First-principles data

[DFT (r2SCAN)] Cd2Mg3O8Zn3 (Cm): electron effective mass = 0.27 m₀
[TASK] BaCu2SiTe4 (I222): electron effective mass = 0.33 m₀
[rev-vdW-DF2] CoI3 (C2/m), uniaxially strained by +0.8% along [010] (remark: doubtful): electron effective mass = 1.10 m₀
[AK13] Al2Mg3Se6 (R3): electron effective mass = 0.76 m₀